FeRh3Ir12 [P4/mmm] / r2SCAN / absolute local spin moment on Fe including SOC: 3.20 μ_B
Rb2CePa2Te6 [C2/m] / r²SCAN+rVV10 / absolute local spin moment on Ce including SOC: 1.09 μ_B / absolute local spin moment on Pa including SOC: 1.20 μ_B / total spin magnetization with SOC: 3.82 μB per formula unit
Ba3MoN4 [Pbca] / r2SCAN / incompressibility: 50 GPa
PbCrF5 [C2/c] / r²SCAN+U / 2p-projected electron count per F site in the occupied bands: 5.6 / mean energy of the filled fluorine 2p states measured from the valence band edge: -3.68 eV